The band of the rock of CH3 bonded to Si (mixed with the antisymmetric Si-C stretch of CH3 bonded to Si; the 2nd highest in wavenumber of 3 such; 2 modes per cell) at the reacting site after the step O-H* + SiMe3(OEt) → O-SiMe3* + EtOH on a-SiO2 surface at a coverage of 4.1 OH/nm² (1.5 nm² cell) was studied in PBEsol (remark: not checked against measurements; one small patch, and a learned potential made the glass; the product may have lower forms), where its IR intensity per cell with the field normal to the surface equals 6.5 km/mol.
The band of the antisymmetric deformation of SiH3 bonded to Ge (2 modes per cell) at the reacting site after the step SiH4(g) → SiH3* + H* (at neighbouring atoms of two dimers in one row (bare Si and bare Ge)) on clean Si(001)-2×1 (2.4 nm² cell) was studied in PBEsol (remark: not checked against measurements; the product may have lower forms), where its IR intensity per cell with the field normal to the surface equals 0.6 km/mol.